DFT results

V2Pt2Se7Te [P3m1, #156], ↑↓↑↓ spin stacking of (10-10) planes by r2SCAN+D3(BJ) => density 7.437 g/cm³, mean distance to the nearest neighbour 2.518 Å
PdAgSn [P4/nmm, #129], lattice fixed to that of PdNiSn by DFT-PBEsol => density of states within about 0.2 eV of the Fermi level 0.387 states/eV per atom
Au2NiSn [P4/mmm, #123] by MACE-MPA-0 (machine-learned potential) => elastic constant C44 14.36 GPa, Poisson's ratio (Hill average) 0.417
Ni2MnGa [I4/mmm, #139], at 15 gigapascals by DFT (LDA) => orbital moment of the most magnetic element 0.038 μB